{"formula": "hexagonal CoFeSi", "sg": "P-62m", "case": "Vac_Fe⁰, 27 atoms/cell", "xc": "AM05", "N(E) within ~0.4 eV of EF [states/eV per atom]": 0.940, "spin polarization around the Fermi energy [%]": -52.49, "net spin magnetisation per cell [Bohr magnetons]": 22.93, "maximum local spin moment [Bohr magnetons]": 2.516}
{"formula": "monoclinic Ca₂RhGeSn", "sg": "C2/m", "xc": "PBEsol", "N(E) within ~0.4 eV of EF [states/eV per atom]": 0.467}
{"formula": "orthorhombic Ni₂Pt₅Si", "sg": "Pbam", "case": "Vac_Pt⁰ (next to 4 Ni, 6 Pt and 2 Si), 32 atoms/cell", "xc": "PBEsol", "N(E) within ~0.4 eV of EF [states/eV per atom]": 1.133, "spin polarization around the Fermi energy [%]": -20.14, "net spin magnetisation per cell [Bohr magnetons]": 5.115, "maximum local spin moment [Bohr magnetons]": 0.475}
{"formula": "LaIBr", "sg": "P21/m", "xc": "HSE06+D3(BJ)", "N(E) within ~0.4 eV of EF [states/eV per atom]": 0.478}
{"formula": "ScTe", "sg": "P63/mmc", "xc": "r2SCAN+rVV10", "N(E) within ~0.4 eV of EF [states/eV per atom]": 0.641}
{"formula": "monoclinic CuAu₅Ag₄", "sg": "P2/m", "xc": "WC", "N(E) within ~0.4 eV of EF [states/eV per atom]": 0.271}
{"formula": "Heusler SnNi₂Hf", "case": "Ti_Hf, 1 out of 8", "xc": "HSE12", "N(E) within ~0.4 eV of EF [states/eV per atom]": 0.276}
{"formula": "orthorhombic Al₂Au₂YSr", "sg": "Pmn2₁", "xc": "PBEsol", "N(E) within ~0.4 eV of EF [states/eV per atom]": 0.571, "energy of mixing ΔE_mix (reference states: SrAuAl and YAuAl, both in space group Pnma) [meV atom⁻¹]": 38.64}
{"formula": "tetragonal Sn₂Ag", "sg": "I4/mmm", "case": "Cᵢ⁰, 27 atoms/cell", "xc": "r2SCAN+SOC", "N(E) within ~0.4 eV of EF [states/eV per atom]": 0.382}
{"formula": "orthorhombic CuCo₃NbTa", "sg": "Amm2", "case": "Mo_Ta, 1 out of 6", "xc": "r²SCAN", "N(E) within ~0.4 eV of EF [states/eV per atom]": 1.237}
{"formula": "tetragonal Ni₉FeZr₂", "sg": "P4/mmm", "case": "Vac_Ni⁰ (site 1 of 4), 48 atoms/cell", "xc": "r²SCAN", "N(E) within ~0.4 eV of EF [states/eV per atom]": 0.388, "spin polarization around the Fermi energy [%]": -41.03, "net spin magnetisation per cell [Bohr magnetons]": 20.51, "maximum local spin moment [Bohr magnetons]": 3.346}
{"formula": "Mn5Si3-type Zr₅Si₃", "case": "Bi_Zr (8-fold site), x_Bi = 10%", "xc": "vdW-DF3-opt1", "N(E) within ~0.4 eV of EF [states/eV per atom]": 0.674}
{"formula": "trigonal PtLaMg", "sg": "P31m", "case": "Cᵢ⁰, 27 atoms/cell", "xc": "r²SCAN", "N(E) within ~0.4 eV of EF [states/eV per atom]": 0.633}
{"formula": "tetragonal Nb₅Ta₂", "sg": "I4/mmm", "case": "Vac_Ta⁰, 35 atoms/cell", "xc": "LDA", "N(E) within ~0.4 eV of EF [states/eV per atom]": 1.352}
{"formula": "tetragonal Ni₃RhCa₂Sb₄", "sg": "P-4m2", "xc": "LDA", "N(E) within ~0.4 eV of EF [states/eV per atom]": 0.610}
{"formula": "hexagonal MoTaS₄", "sg": "P-6m2", "xc": "r2SCAN+D3(BJ)", "N(E) within ~0.4 eV of EF [states/eV per atom]": 0.335}